rVV10 predicts that ordered MgTe₀.₅S₀.₅ (Cm, No. 8) has a mean atomic volume of 27.8 A^3/atom.
rVV10 predicts that Sn₂HfSiO₆ (R3, No. 146) (-2% (0001) biaxial strain) (remark: without LO-TO splitting) has a highest phonon wavenumber at q = 0 (without LO–TO splitting) of 692 1/cm.
r2SCAN predicts that Mg₂CaBN₃ (P6₃/mmc, No. 194) has a theoretical density of 2.342 g/cm³, a ⟨d_NN⟩ of 1.759 Å, a lattice parameter along the a axis of 3.841 Å, a unit-cell parameter c of 15.70 Å and a mean Ca-site bond distance (CN = 3) of 2.218 Å.
PBEsol predicts that W₄Pt (R-3m, No. 166) (remark: without LO-TO splitting) has a highest phonon wavenumber at q = 0 (without LO–TO splitting) of 188 1/cm.
HSE06 predicts that LuBiO₄ (P2/c, No. 13) has a theoretical band-gap energy of 2.03 eV.
r2SCAN predicts that D022 MoNi₃ has a ΔH_f of -0.03 eV per atom.
BLYP gives NbNi₃ (Pmmn, No. 59) a density of electronic states g(E) within roughly 0.2 eV on either side of the Fermi level of 0.695 states/eV per atom.
PET-MAD-S 1.6 (machine-learned potential) gives In₆Bi₃Te₂Se (C2/m, No. 12) a ΔH_f of -0.25 eV per atom.
r2SCAN gives Sc₄As₃Te (Cmmm, No. 65) a theoretical density of 5.098 g/cm³, a ⟨d_NN⟩ of 2.734 Å, a lattice parameter along the a axis of 7.911 Å, a unit-cell parameter b of 11.15 Å, a unit-cell parameter c of 3.932 Å and a mean Te-site bond distance (CN = 6) of 2.898 Å.
r2SCAN gives GdSbO₄ (P2/c, No. 13) an electron band mass of 0.43 m_0.
MS2 predicts that L10 TaIr has a density of electronic states g(E) within roughly 0.2 eV on either side of the Fermi level of 0.712 states/eV per atom and an average Fermi velocity of 6.547 10⁵ m/s.
HSE06 predicts that ordered K₀.₂₅Na₀.₂₅Li₀.₅BeSb₀.₇₅P₀.₂₅ (Cm, No. 8) (remark: doubtful: it includes the strain energy of another functional's geometry) has a ΔH_mix relative to KNaLi₂Be₄P₄ (C2/m) and KNaLi₂Be₄Sb₄ (C2/m) of 22.54 meV/atom.